Calculated properties

Within PBEsol, In2B2P3As (space group P3m1, no. 156) (remark: doubtful: it relaxed to a cell whose proportions differ from the given one's by over 8%) is found to have a min. optical phonon freq. at Γ (imag. as negative) of -33.23 cm⁻¹. GeSb2Se2Te2 (space group R-3m, no. 166) was studied in LDA, where its min. optical phonon freq. at Γ (imag. as negative) equals -78.55 cm⁻¹. DyCuPb (space group F-43m, no. 216) was studied in PBEsol, where its min. optical phonon freq. at Γ (imag. as negative) equals 121.9 cm⁻¹. Tm3PbSi (space group Pm-3m, no. 221) was studied in PET-OMat-S (machine-learned potential), where its min. optical phonon freq. at Γ (imag. as negative) equals 42.48 cm⁻¹. Within rVV10, C7H10O5 (space group P2_1, no. 4) (under 3 GPa pressure) is found to have a min. optical phonon freq. at Γ (imag. as negative) of 63.18 cm⁻¹. Within SevenNet-l3i5 (machine-learned potential), MnFe2PtNi2 (space group Pmmm, no. 47) (remark: doubtful: it relaxed to a cell whose proportions differ from the given one's by over 8%) is found to have a min. optical phonon freq. at Γ (imag. as negative) of 75.72 cm⁻¹. Within MACE-MPA-0 (machine-learned potential), AgNa2AsS4 (space group Pmn2_1, no. 31) is found to have a min. optical phonon freq. at Γ (imag. as negative) of 26.81 cm⁻¹. Within GFN1-xTB (tight binding), ZrSi5N8 (space group F-43m) is found to have a min. optical phonon freq. at Γ (imag. as negative) of 175.6 cm⁻¹. Ta3W2Co (space group Cmmm, no. 65) was studied in PET-OMat-S (machine-learned potential), where its min. optical phonon freq. at Γ (imag. as negative) equals 96.82 cm⁻¹. CsNa2AsSe4 (space group I-42m, no. 121) was studied in PET-OMat-S (machine-learned potential), where its min. optical phonon freq. at Γ (imag. as negative) equals 35.37 cm⁻¹. C6H15N3O7 (space group P2_1, no. 4) (under 3 GPa pressure) was studied in r2SCAN+D3(BJ), where its min. optical phonon freq. at Γ (imag. as negative) equals 43.35 cm⁻¹. Within SevenNet-0 (machine-learned potential), Ba3SnO4 (space group Amm2, no. 38) is found to have a min. optical phonon freq. at Γ (imag. as negative) of -255.7 cm⁻¹. Hf2GaN (space group P6_3/mmc, no. 194) was studied in HSE06, where its min. optical phonon freq. at Γ (imag. as negative) equals 58.68 cm⁻¹. InAl5PAs5 (space group P3m1, no. 156) was studied in SevenNet-0 (machine-learned potential), where its min. optical phonon freq. at Γ (imag. as negative) equals 37.70 cm⁻¹. Co7Pb (space group I4/mmm, no. 139) was studied in EAM (force field), where its min. optical phonon freq. at Γ (imag. as negative) equals -35.21 cm⁻¹. Within r2SCAN, L12 TiPd3 (space group Pm-3m) (-1.2% biaxial strain in the (111) plane) is found to have a min. optical phonon freq. at Γ (imag. as negative) of 137.3 cm⁻¹.